Computed values

[r2SCAN] O vacancy with added NH near the interface of Al2SiO5 on GaN(0001), 0.8 Å into the amorphous Al2SiO5 from interface 1, the Ga face, (0001), of GaN against Al2SiO5 (remark: one site in one model; not checked against measurements): binding energy (positive if bound) relative to a free NH radical, charge +1 before and after = 3.92 eV, binding energy (positive if bound) relative to a free NH radical, charge 0 before and after = 5.87 eV, energy released on binding a free NH radical, E_F at the CBM of GaN = 5.87 eV
[r2SCAN] O vacancy with added NH near the interface of orthorhombic HfO₂(100) on amorphous SiO₂, 0.3 Å into the orthorhombic HfO2 from interface 1 (remark: one site in one model; not checked against measurements): binding energy (positive if bound) relative to a free NH radical, charge 0 before and after = 6.38 eV, binding energy (positive if bound) relative to a free NH radical (Fermi level at mid-gap of orthorhombic HfO2) = 5.37 eV, binding energy (positive if bound) relative to a free NH radical (Fermi level at the CBM of orthorhombic HfO2) = 5.13 eV